Computed values

With HSE06 (partly with r2SCAN force constants) + T-matrix and Boltzmann transport, we obtain for Y on Si's site in 3C-SiC [F-43m] (charge +1, 2 unpaired electrons, no free-carrier scattering, 1e20 defects/cm³) (remark: the same calculation in r2SCAN missed its lab check on dopants that give free carriers; leaves out scattering by the defect's spin or reorientation; from a small supercell, whose images affect the defect strongly) a mean phonon-defect scattering rate from the mass change alone (2 THz) of 0.37 ns⁻¹, a mean phonon-defect scattering rate from the mass change alone (3 THz) of 2.5 ns⁻¹, a mean phonon-defect scattering rate from the mass change alone (4 THz) of 13 ns⁻¹, a mean phonon-defect scattering rate from the mass change alone (6 THz) of 260 ns⁻¹, a mean phonon-defect scattering rate from the mass change alone (8 THz) of 100 ns⁻¹ and a mean phonon-defect scattering rate from the mass change alone (12 THz) of 55 ns⁻¹.

With PBEsol on r2SCAN geometries, we obtain for the Rh_Si defect in hexagonal TaSi2 [P6222] (remark: not checked against measurements) a solution energy (against bulk Rh and bulk Si) of 0.82 eV.

Calculations on a Zn atom (bonded to 5 O; 3.60 Å from the defect) at an O vacancy with one H 3.4 Å away (charge -1; as H on metal; the missing O was bonded to 3 In and 1 Ga; the metals nearest to the vacant site are Ga at 1.5 Å, Zn at 1.9 Å, Ga at 2.2 Å, Zn at 3.2 Å and Ga at 3.3 Å) in amorphous InGaZnO4 with r2SCAN (remark: not checked against measurements; a learned potential made the glass; metals trap two of the electrons, and in HSE06 such forms are almost never as stable as charge +1; without the cell's charged background, about 0.2 eV higher per unit of positive charge; with the core hole its sign may differ) yield an initial-state Zn 1s binding-energy shift (relative to its element's mean in the defect-free film) of 0.10 eV and an initial-state Zn 1s binding-energy shift (relative to the same atom without the defect) of 0.03 eV.

Calculations on ScCl3 + Si2Cl6 → Sc(SiCl3)Cl2 + SiCl4 (silylation, gas phase) with transition-state theory with Eckart tunneling on ωB97M-V//ωB97X-D3(BJ) (remark: not checked against measurements) yield a log10 of the reaction probability per collision (100 °C, high-pressure limit) of -15.8, a log10 of the reaction probability per collision (200 °C, high-pressure limit) of -13.7, a log10 of the reaction probability per collision (300 °C, high-pressure limit) of -12.4 and a log10 of the reaction probability per collision (400 °C, high-pressure limit) of -11.4.

Calculations on a Si atom (in Cl3Si; bonded to 3 Cl, and to 2 O of the surface) of reacted SiCl4 (split into Cl3Si (on Hf and O) and Cl (with no bond to the surface)) on hydroxylated monoclinic HfO2(-111), with 2.3 terminal OH, 2.3 bridging OH and 2.3 H2O per nm² (coverage 0.76 per nm²) with r2SCAN ΔSCF on r2SCAN+rVV10 geometries (remark: not checked against measurements; other products may be lower) yield a core-level Si 2p3/2 binding-energy shift (relative to Si bonded to 4 Cl in gaseous SiCl4) of -2.77 eV, an initial-state part of the Si 2p3/2 shift (relative to Si bonded to 4 Cl in gaseous SiCl4) of -1.49 eV and a final-state (screening) part of the Si 2p3/2 shift (relative to Si bonded to 4 Cl in gaseous SiCl4) of -1.28 eV.

Calculations on the reaction I(g) → I(surface) on initially unpassivated, dimerized silicon (100) in the buckled p(2×2) structure, after adsorbing 3.4 iodine atoms per nm² (1.18 nm² surface cell) with RPBE//r2SCAN+rVV10 (remark: r2SCAN+rVV10 missed its lab check on metals) yield a mean reaction energy (from zero up to this coverage) of -2.51 eV.

With ωB97X-D3(BJ), we obtain for the gas-phase protolysis Pt(acac)2 + CH3CH(CH3)OH → Pt(CH3CH(CH3)O)(acac) + Hacac (Hacac: acetylacetone (enol), acac: acetylacetonate) (remark: a species has a lower, rearranged form) a Pt-O distance (new bond in the first product) of 1.96 Å, a Pt-O Mayer bond order (new bond in the first product) of 0.81 and a Hirshfeld charge on the Pt in the first product of 0.35 e.

With PBEsol, we obtain for Au at the Σ17 (410)[001] symmetric tilt grain boundary in fcc Cu (one solute atom per 0.79 nm²) (remark: only its sign in r2SCAN was checked against measurements) a Rice-Wang change in the work of separation per solute atom (negative if embrittling) (solute left where the cleavage finds it) of 0.21 eV.

With DD-r2SCAN, we obtain for the Hf_Si–Na_i complex in alpha-quartz SiO2 [P3221] (most stable geometry for each charge state) (remark: not checked against measurements) a relaxation volume (charge +1, Fermi level at the valence band top) of 36.9 Å³, a relaxation volume (charge +1, Fermi level at the conduction band bottom) of 57.6 Å³, a slope of the formation energy with tensile biaxial strain in the (001) plane (charge +1, Fermi level at the valence band top) of -162 meV/%, a slope of the formation energy with tensile strain under uniaxial stress along [100] (charge +1, Fermi level at the valence band top, minimum over orientations) of -114 meV/% and a slope of the formation energy with tensile strain under uniaxial stress along [100] (charge +1, Fermi level at the valence band top, maximum over orientations) of 16 meV/%.

Calculations on an O atom (bonded to 4 In at 2.08 to 2.25 Å) in amorphous oxide of In and Ga in the atomic ratio 3:1 (pristine structure from quench run 5) with r2SCAN with semicore states (remark: such values missed their lab check; a learned potential made the glass; the sign means little, as η is near 1) yield a quadrupole coupling C_Q of ¹⁷O of 2.24 MHz.

With r2SCAN with semicore states, we obtain for an O atom (bonded to 4 Zn at 1.96 to 2.13 Å) in amorphous oxide of Ga and Zn in the atomic ratio 1:5 (pristine structure from quench run 4) (remark: such values missed their lab check; a learned potential made the glass) a quadrupole coupling C_Q of ¹⁷O of 2.21 MHz.

With harmonic transition-state theory on RPBE//rev-vdW-DF2, we obtain for the reaction Rh(hfac)(CO)2* → Rh(CF3C(O)CC(CF3)O)(CO)2* + H* on Rh(211) precovered with 5.6 CO per nm² (1.78 nm² cell, hfac: hexafluoroacetylacetonate) (remark: may be too fast, as any rise to the separated fragments isn't counted) a log10 of the reaction probability per collision from the gas (300 °C, if the layer doesn't block it) of -26.3.

With rev-vdW-DF2//r2SCAN+rVV10, we obtain for the reaction H* + H* → H2(g) (recombinative desorption) at neighbouring atoms of two dimers in one row (Si-H and Si-H) on H-covered, Si-terminated Ge(001)-2×1 surface (2.56 nm² surface cell) (remark: r2SCAN+rVV10 missed its lab check on barriers) an activation barrier of 2.06 eV, a reverse barrier (from the adsorbed products) of -0.05 eV and an overall barrier (largest rise from any state to a later one, desorption included) of 2.17 eV.

Calculations on an O atom (bonded to 3 In and 1 Ga; 3.95 Å from the defect) at an O vacancy with one H 2.9 Å away (charge -1; as H on metal; the missing O was bonded to 2 In, 1 Ga and 1 Zn; the metals nearest to the vacant site are Ga at 1.4 Å, In at 2.0 Å, In at 2.2 Å, Zn at 2.4 Å and Ga at 3.2 Å) in a-In–Ga–Zn–O with cation ratio In:Ga:Zn = 3:1:1 with r2SCAN (remark: such values missed their lab check; a learned potential made the glass; the structure isn't a minimum in HSE06; it may ionize in a larger cell; metals trap two of the electrons, and in HSE06 such forms are almost never as stable as charge +1) yield a quadrupole coupling C_Q of ¹⁷O of -1.67 MHz and a field-gradient asymmetry η of 0.84.

With r2SCAN with HSE06 band edges, we obtain for the Pd_i defect in zircon-type ZrSiO4 (best-case growth conditions for incorporation, μ_Pd = 0 eV with the elemental standard state as zero) (remark: a lower state may be missing; an unsure finite-size correction; not checked against measurements) a formation energy with Fermi level at valence band top (charge +4) of -2.53 eV and a formation energy with Fermi level at valence band top (charge +3) of -1.87 eV.

With RPBE//rev-vdW-DF2, we obtain for the reaction NH3* → NH2* + H* on Mo(321) precovered with 3.6 N(CH3)2 per nm² (1.11 nm² cell) (remark: any barrier to entering the layer is left out) an energy of the transition state relative to the gas-phase reactant of 0.75 eV.

Calculations on tBuNH2 adsorbed on bare monoclinic ZrO2(-111) (non-dissociative adsorption, θ = 0.75 nm⁻²) with RPBE-D3//r2SCAN+rVV10 yield an adsorption energy (negative if bound) of -1.46 eV.

Calculations on the reaction O-H* + SiMe(NMe2)3 → O-SiMe(NMe2)2* + HNMe2 (first ligand exchange) on α-Al2O3(0001) bearing 15.3 bridging OH per nm² (hydroxylated) (1.37 nm² supercell) with HSE06-D3(BJ)//r2SCAN+rVV10 yield a calculated gap of the thin slab with its surface states (before the step) of 5.60 eV, a highest occupied level of the slab (before the step, relative to vacuum) of -6.36 eV, a lowest unoccupied level of the slab (before the step, relative to vacuum) of -0.76 eV, a calculated gap of the thin slab with its surface states (at the transition state) of 3.63 eV, a calculated gap of the thin slab with its surface states (after the step, with any gaseous product gone) of 4.84 eV and a highest occupied level of the slab (after the step, with any gaseous product gone, relative to vacuum) of -5.56 eV.

Calculations on the Au_i defect in AlSb with r2SCAN+rVV10 (remark: this charge state isn't settled) yield a distance from the Au atom to its nearest neighbour, Al (charge 0) of 2.61 Å.

Calculations on the Si-C bond of Si(OH)3-CH2F cleaved by water in aqueous solution (a cluster model of an as-made or plasma-treated low-k film) (associative mechanism, in pure water, 3 extra water molecules treated explicitly) with r2SCAN-D4/SMD//B3LYP-D4 (remark: this method missed its lab check) yield a Gibbs energy of the reactant complex relative to the separated reactants (25 °C) of 4.2 kJ/mol, a Gibbs energy of the intermediate relative to the separated reactants (adduct, 25 °C) of 71.2 kJ/mol, a Gibbs energy of the second transition state relative to the separated reactants (Si-C breaks and 2 H transfers, 25 °C) of 164.0 kJ/mol and a Gibbs energy of the product complex relative to the separated reactants (25 °C) of -102.5 kJ/mol.

Calculations on gaseous RuH2Cl2 with r2SCAN-D4//ωB97X-D3(BJ) (remark: the singlet is spin-contaminated, so the true gap may be twice this) yield an energy of the singlet relative to the triplet of 34.7 kJ/mol.

Calculations on the S_O defect in corundum-type Ga2O3 (neutral point defects, number density 1·10²⁰ cm⁻³) with PBEsol (partly with r2SCAN force constants) + T-matrix and Boltzmann transport (remark: the same calculation in r2SCAN missed its lab check) yield a mean phonon-defect scattering rate from the mass change alone (1.5 THz) of 0.013 ns⁻¹, a mean phonon-defect scattering rate from the mass change alone (2 THz) of 0.042 ns⁻¹, a mean phonon-defect scattering rate from the mass change alone (3 THz) of 0.21 ns⁻¹, a mean phonon-defect scattering rate from the mass change alone (4 THz) of 0.43 ns⁻¹, a mean phonon-defect scattering rate from the mass change alone (6 THz) of 0.57 ns⁻¹ and a mean phonon-defect scattering rate from the mass change alone (8 THz) of 12 ns⁻¹.

With r2SCAN with semicore states, we obtain for a Ga atom (bonded to 4 O at 1.84 to 1.86 Å) in amorphous oxide of Ga and Zn in the atomic ratio 5:1 (pristine structure from quench run 7) (remark: such values missed their lab check; a learned potential made the glass) a quadrupole coupling C_Q of ⁷¹Ga of -20.1 MHz.

Calculations on the band of the antisymmetric Ru-O stretch of O bonded to Ir and Ru (one mode per cell) at the reacting site after the step RuO4 → RuO3* + O* on Ir(111) (clean) (cell area 1.0 nm²) with PBEsol (remark: not checked against measurements; the product may have lower forms) yield an infrared intensity (per cell, field normal to the surface) of 0.0 km/mol.

Calculations on the Si(NHSiH3)(NH2)2-NH2 + 2 HF reaction in water (Si–N cleavage, silicon nitride cluster model) (associative reaction path, 1 M etchant as a preformed complex, 3 added explicit waters) with ωB97M-V/SMD//B3LYP-D4 (remark: this method missed its lab check) yield an electronic energy of the third transition state relative to the separated reactants (Si-O forms and H transfer) of -126.3 kJ/mol, an electronic energy of the fourth intermediate relative to the separated reactants (adduct) of -146.0 kJ/mol, an electronic energy of the fifth intermediate relative to the separated reactants (adduct) of -141.2 kJ/mol, an electronic energy of the fourth transition state relative to the separated reactants (H transfer) of -121.6 kJ/mol, an electronic energy of the sixth intermediate relative to the separated reactants (adduct) of -212.7 kJ/mol and an electronic energy of the fifth transition state relative to the separated reactants (Si-N breaks) of -167.8 kJ/mol.

With r2SCAN+rVV10, we obtain for the reaction C3H8(g) → CH(CH3)2* + H* (dissociative adsorption; CH(CH3)2 goes to the In adatom and H to the In rest atom) at an adatom and the nearest rest atom (bare In and bare In) on clean InN(0001)-2×2 with In adatoms (1.30 nm² cell) (remark: not checked against measurements) a reaction energy (from the separated reactants to the product) of -0.10 eV.

With r2SCAN, we obtain for MgZnO2 in space group Pmc2₁ with 3.12% W substitution on the Mg sublattice, 6.6×10²⁰ cm⁻³ (ordered alloy, periodic neutral dopants, undoped r2SCAN lattice, site symmetry m, no SOC) (remark: not checked against measurements; another form is close in energy, and other methods may prefer it) a calculated mean energy of the majority-spin W d level in the gap (above the valence band edge) of 2.22 eV, a calculated bottom of the majority-spin W d level in the gap (above the valence band edge) of 2.11 eV, a calculated top of the majority-spin W d level in the gap (above the valence band edge) of 2.33 eV, a filling of the majority-spin W d level in the gap of 100 % and a share on W of the majority-spin W d level in the gap of 67 %.

With HSE06, we obtain for H interstitial near the GeO2–Ge(001) interface (position 0.3 Å into a-GeO2 from interface 1, 1 O nearest neighbours at charge +1, 1 Ge nearest neighbours at charge -1, EF at the top of the Ge valence band, chemical potential set by H2 molecules) (remark: one site in one model; not checked against measurements) a formation energy (charge +1) of 0.11 eV.

With LAK on r2SCAN geometries, we obtain for a Zn atom (bonded to 4 O; 2.57 Å from the defect) at interstitial H (charge -1; as a hydroxyl; nearest metals Ga at 2.4 Å, In at 2.4 Å, Ga at 2.5 Å, Zn at 2.6 Å and Ga at 2.7 Å) in a-In–Ga–Zn–O with cation ratio In:Ga:Zn = 1:4:1 (remark: such values missed their lab check; a learned potential made the glass; metals trap two of the electrons, and in HSE06 such forms are almost never as stable as charge +1) a quadrupole coupling C_Q of ⁶⁷Zn of -16.2 MHz.

With r2SCAN with HSE06 band edges, we obtain for interstitial Ar in cubic BAs [F-43m] (remark: the carriers may be the host's own; a lower state may be missing; not converged with the cell's size) a transition level above valence band (+1/0) of 0.71 eV and a transition level below conduction band (+1/0) of 1.11 eV.

With PBEsol, we obtain for the band of the C-C stretch of CH bonded to two C and Ru (mixed with the bend of CH bonded to two C and Ru; 2 modes per cell) at the reacting site after the step N-H* + Ru(EtCp)(dmpd) → N-Ru(EtCp)* + Hdmpd (dmpd = 2,4-dimethylpentadienyl) on β-Si3N4(0001) (NH2: 6.0 nm⁻², NH: 6.0 nm⁻²) (cell area 1.5 nm²) (remark: such values missed their lab check in r2SCAN+rVV10; the product may have lower forms) a harmonic wavenumber (intensity-weighted mean) of 1357 cm-1.

With r2SCAN, we obtain for interstitial Br in Pd [Fm-3m] (under 1 bar each of HBr and H2, if no compound forms) (remark: not checked against measurements; run without spin, though r2SCAN would give the crystal moments; the small cell strains the interstitial, raising its energy) a log10 of the solubility in Br atoms per host atom (100 °C) of -66.4, a log10 of the solubility in Br atoms per host atom (400 °C) of -39.2 and a log10 of the solubility in Br atoms per host atom (800 °C) of -26.6.